crystal	space group	system	functional	remark	result
Ba2H3I	P-3m1	-	mBEEF	-	cell volume per atom 24.9 Å³ per atom
GaInAs2	Cmmm	-	WC	-	enthalpy of mixing ΔH_mix from the P42/mnm end members InAs and GaAs 10.32 meV/atom
Ti3Fe2Pd	P4/mmm	-	HSEsol	-	computed Eg 0.00 eV
WFePb2O6	Fm-3m	in the Ba2FeWO6 lattice	PBEsol+SOC	-	average DOS within approximately ±0.2 eV of the Fermi level 0.275 states/eV per atom; largest on-site spin moment 3.697 Bohr magnetons; magnitude of the largest atomic orbital magnetic moment 0.105 Bohr magnetons
Au2KCs3P2	Pm	-	r2SCAN+D3(BJ)-ATM	without LO-TO splitting	highest Γ-point phonon frequency 306 cm-1
Zn3Be3Te4Se2	P1	-	DD-RSH-CAM	-	computed Eg 3.04 eV
Mg2KBO3Br2	R32	-	r²SCAN	-	directionally averaged hole effective mass (harmonic mean) 2.272 m_e; highest zone-center phonon frequency of the computed cell 1269 cm-1
PtLi2O3	C2/m	pressure: 10 GPa	r²SCAN	-	static k value 12.8
Y3CuNi2	P4/mmm	-	HSE06	-	computed Eg 0.00 eV
In2STe2	Imm2	-	SCAN+rVV10	-	ΔEf -0.45 eV/atom
Zn5CdS5Se	P3m1	-	r²SCAN	-	cell volume per atom 21.0 Å³ per atom
AlCuTi	Imma	-	LDA	doubtful: it includes the strain energy of another functional's geometry	ΔEf -0.30 eV/atom